Calculated properties

Formula  Case  Method  Remark  Result
gas-phase reaction In(OiPr) → In + OiPr  -  a collision-limit estimate on ωB97M-V//PBE0-D3(BJ)  not checked against measurements; spin-orbit coupling is treated only roughly  log10 of the upper-bound first-order rate constant (s⁻¹) in the high-pressure limit at 200 °C -21.0; log10 of the upper-bound first-order rate constant (s⁻¹) in the high-pressure limit at 300 °C -14.5; log10 of the upper-bound first-order rate constant (s⁻¹) in the high-pressure limit at 400 °C -10.0
gas-phase reaction [GeH2]2 → 2 GeH2  -  a collision-limit estimate on PBE0-D3(BJ)  not checked against measurements  log10 of the upper-bound first-order rate constant (s⁻¹) in the high-pressure limit at 200 °C -4.6; log10 of the upper-bound first-order rate constant (s⁻¹) in the high-pressure limit at 300 °C -0.9; log10 of the upper-bound first-order rate constant (s⁻¹) in the high-pressure limit at 400 °C 1.7
the gas-phase reaction SnH3(OtBu) → SnH3 + OtBu  -  a collision-limit estimate on CCSD(T)//PBE0-D3(BJ)  not checked against measurements  log10 of the upper-bound first-order rate constant (s⁻¹) in the high-pressure limit at 200 °C -18.6; log10 of the upper-bound first-order rate constant (s⁻¹) in the high-pressure limit at 300 °C -12.1; log10 of the upper-bound first-order rate constant (s⁻¹) in the high-pressure limit at 400 °C -7.6
gas-phase reaction CuCp(PF3) → CuCp + PF3  -  a collision-limit estimate on ωB97M-V//PBE0-D3(BJ)  not checked against measurements; unsure, as CCSD(T) disagrees  log10 of the upper-bound first-order rate constant (s⁻¹) in the high-pressure limit at 200 °C 0.4; log10 of the upper-bound first-order rate constant (s⁻¹) in the high-pressure limit at 300 °C 3.7; log10 of the upper-bound first-order rate constant (s⁻¹) in the high-pressure limit at 400 °C 6.0
gas-phase reaction Ru(dmae)2 → Ru(dmae) + dmae  dmae: 2-dimethylaminoethoxo  a collision-limit estimate on r2SCAN-D4//PBE0-D3(BJ)  not checked against measurements; a ground state's spin is unsure  log10 of the upper-bound first-order rate constant (s⁻¹) in the high-pressure limit at 200 °C -30.6; log10 of the upper-bound first-order rate constant (s⁻¹) in the high-pressure limit at 300 °C -21.5; log10 of the upper-bound first-order rate constant (s⁻¹) in the high-pressure limit at 400 °C -15.1
gas-phase reaction VBr3 → VBr2 + Br  -  a collision-limit estimate on ωB97M(2)//PBE0-D3(BJ)  not checked against measurements; the program warned about an electronic state  log10 of the upper-bound first-order rate constant (s⁻¹) in the high-pressure limit at 200 °C -15.4; log10 of the upper-bound first-order rate constant (s⁻¹) in the high-pressure limit at 300 °C -10.0; log10 of the upper-bound first-order rate constant (s⁻¹) in the high-pressure limit at 400 °C -6.2
gas-phase reaction HfBr(NMe2)3 → HfBr(NMe2)2 + NMe2  -  a collision-limit estimate on ωB97M(2)//PBE0-D3(BJ)  not checked against measurements  log10 of the upper-bound first-order rate constant (s⁻¹) in the high-pressure limit at 200 °C -24.9; log10 of the upper-bound first-order rate constant (s⁻¹) in the high-pressure limit at 300 °C -17.0; log10 of the upper-bound first-order rate constant (s⁻¹) in the high-pressure limit at 400 °C -11.4
gas-phase reaction SnCl3(NHtBu) → SnCl3 + NHtBu  -  a collision-limit estimate on ωB97M(2)//PBE0-D3(BJ)  not checked against measurements  log10 of the upper-bound first-order rate constant (s⁻¹) in the high-pressure limit at 200 °C -12.4; log10 of the upper-bound first-order rate constant (s⁻¹) in the high-pressure limit at 300 °C -6.7; log10 of the upper-bound first-order rate constant (s⁻¹) in the high-pressure limit at 400 °C -2.8
gas-phase reaction [YMe3]2 → 2 YMe3  -  a collision-limit estimate on ωB97M-V//PBE0-D3(BJ)  not checked against measurements  log10 of the upper-bound first-order rate constant (s⁻¹) in the high-pressure limit at 200 °C -4.7; log10 of the upper-bound first-order rate constant (s⁻¹) in the high-pressure limit at 300 °C -0.5; log10 of the upper-bound first-order rate constant (s⁻¹) in the high-pressure limit at 400 °C 2.4
the gas-phase reaction ZrCl3(OtBu) → ZrCl3 + OtBu  -  a collision-limit estimate on PBE0-D3(BJ)  not checked against measurements  log10 of the upper-bound first-order rate constant (s⁻¹) in the high-pressure limit at 200 °C -34.6; log10 of the upper-bound first-order rate constant (s⁻¹) in the high-pressure limit at 300 °C -25.2; log10 of the upper-bound first-order rate constant (s⁻¹) in the high-pressure limit at 400 °C -18.6
gas-phase reaction Cu(MeCp)2 → Cu(MeCp) + MeCp  -  a collision-limit estimate on PBE0-D3(BJ)  not checked against measurements  log10 of the upper-bound first-order rate constant (s⁻¹) in the high-pressure limit at 200 °C -4.3; log10 of the upper-bound first-order rate constant (s⁻¹) in the high-pressure limit at 300 °C -0.2; log10 of the upper-bound first-order rate constant (s⁻¹) in the high-pressure limit at 400 °C 2.7
gas-phase reaction [HfCl4]2 → 2 HfCl4  -  a collision-limit estimate on r2SCAN-D4//PBE0-D3(BJ)  not checked against measurements; at the collision or kT/h limit  log10 of the upper-bound first-order rate constant (s⁻¹) in the high-pressure limit at 200 °C 13.0
gas-phase reaction MnCp(C2Me2)(CO)2 → MnCp(C2Me2)(CO) + CO  C2Me2: 2-butyne  a collision-limit estimate on ωB97M-V//PBE0-D3(BJ)  not checked against measurements; unsure, as CCSD(T) disagrees; a ground state's spin is unsure  log10 of the upper-bound first-order rate constant (s⁻¹) in the high-pressure limit at 200 °C 7.9; log10 of the upper-bound first-order rate constant (s⁻¹) in the high-pressure limit at 300 °C 9.9; log10 of the upper-bound first-order rate constant (s⁻¹) in the high-pressure limit at 400 °C 11.3
the gas-phase reaction Ir(hfac)(cod) → Ir(cod) + hfac  cod: 1,5-cyclooctadiene, hfac: hexafluoroacetylacetonato  a collision-limit estimate on r2SCAN-D4//PBE0-D3(BJ)  not checked against measurements  log10 of the upper-bound first-order rate constant (s⁻¹) in the high-pressure limit at 200 °C -35.8; log10 of the upper-bound first-order rate constant (s⁻¹) in the high-pressure limit at 300 °C -25.6; log10 of the upper-bound first-order rate constant (s⁻¹) in the high-pressure limit at 400 °C -18.5
gas-phase reaction SiMe(NH2)3 → SiMe(NH2)2 + NH2  -  a collision-limit estimate on PBE0-D3(BJ)  not checked against measurements  log10 of the upper-bound first-order rate constant (s⁻¹) in the high-pressure limit at 200 °C -29.9; log10 of the upper-bound first-order rate constant (s⁻¹) in the high-pressure limit at 300 °C -21.3; log10 of the upper-bound first-order rate constant (s⁻¹) in the high-pressure limit at 400 °C -15.3
gas-phase reaction GaMe(NH2)2 → Ga(NH2)2 + Me  -  a collision-limit estimate on r2SCAN-D4//PBE0-D3(BJ)  not checked against measurements; a structure keeps a stray imaginary mode  log10 of the upper-bound first-order rate constant (s⁻¹) in the high-pressure limit at 200 °C -16.0; log10 of the upper-bound first-order rate constant (s⁻¹) in the high-pressure limit at 300 °C -10.2; log10 of the upper-bound first-order rate constant (s⁻¹) in the high-pressure limit at 400 °C -6.0
the gas-phase reaction InH3(C2H4) → InH3 + C2H4  -  a collision-limit estimate on CCSD(T)//PBE0-D3(BJ)  not checked against measurements  log10 of the upper-bound first-order rate constant (s⁻¹) in the high-pressure limit at 200 °C 12.2; log10 of the upper-bound first-order rate constant (s⁻¹) in the high-pressure limit at 300 °C 12.7; log10 of the upper-bound first-order rate constant (s⁻¹) in the high-pressure limit at 400 °C 13.1
the gas-phase reaction InH2(NCO) → InH2 + NCO  -  a collision-limit estimate on r2SCAN-D4//PBE0-D3(BJ)  not checked against measurements  log10 of the upper-bound first-order rate constant (s⁻¹) in the high-pressure limit at 200 °C -24.6; log10 of the upper-bound first-order rate constant (s⁻¹) in the high-pressure limit at 300 °C -17.2; log10 of the upper-bound first-order rate constant (s⁻¹) in the high-pressure limit at 400 °C -12.1
gas-phase reaction MoF4(OH) → MoF4 + OH  -  a collision-limit estimate on ωB97M-V//PBE0-D3(BJ)  not checked against measurements  log10 of the upper-bound first-order rate constant (s⁻¹) in the high-pressure limit at 200 °C -17.5; log10 of the upper-bound first-order rate constant (s⁻¹) in the high-pressure limit at 300 °C -11.4; log10 of the upper-bound first-order rate constant (s⁻¹) in the high-pressure limit at 400 °C -7.0
gas-phase reaction SbH2(NMe2) → SbH2 + NMe2  -  a collision-limit estimate on PBE0-D3(BJ)  not checked against measurements  log10 of the upper-bound first-order rate constant (s⁻¹) in the high-pressure limit at 200 °C -2.7; log10 of the upper-bound first-order rate constant (s⁻¹) in the high-pressure limit at 300 °C 0.9; log10 of the upper-bound first-order rate constant (s⁻¹) in the high-pressure limit at 400 °C 3.4
gas-phase reaction NiBr2 → NiBr + Br  -  a collision-limit estimate on PBE0-D3(BJ)  not checked against measurements  log10 of the upper-bound first-order rate constant (s⁻¹) in the high-pressure limit at 200 °C -18.1; log10 of the upper-bound first-order rate constant (s⁻¹) in the high-pressure limit at 300 °C -12.0; log10 of the upper-bound first-order rate constant (s⁻¹) in the high-pressure limit at 400 °C -7.8
gas-phase reaction Ge(CH2SiMe3)Cl3 → GeCl3 + CH2SiMe3  -  a collision-limit estimate on CCSD(T)//PBE0-D3(BJ)  not checked against measurements  log10 of the upper-bound first-order rate constant (s⁻¹) in the high-pressure limit at 200 °C -17.4; log10 of the upper-bound first-order rate constant (s⁻¹) in the high-pressure limit at 300 °C -10.8; log10 of the upper-bound first-order rate constant (s⁻¹) in the high-pressure limit at 400 °C -6.1
gas-phase reaction ZrBr(NMe2)3 → ZrBr(NMe2)2 + NMe2  -  a collision-limit estimate on r2SCAN-D4//PBE0-D3(BJ)  not checked against measurements  log10 of the upper-bound first-order rate constant (s⁻¹) in the high-pressure limit at 200 °C -18.9; log10 of the upper-bound first-order rate constant (s⁻¹) in the high-pressure limit at 300 °C -12.1; log10 of the upper-bound first-order rate constant (s⁻¹) in the high-pressure limit at 400 °C -7.3
gas-phase reaction GaEtCl2 → GaCl2 + Et  -  a collision-limit estimate on ωB97M-V//PBE0-D3(BJ)  not checked against measurements  log10 of the upper-bound first-order rate constant (s⁻¹) in the high-pressure limit at 200 °C -13.2; log10 of the upper-bound first-order rate constant (s⁻¹) in the high-pressure limit at 300 °C -7.5; log10 of the upper-bound first-order rate constant (s⁻¹) in the high-pressure limit at 400 °C -3.5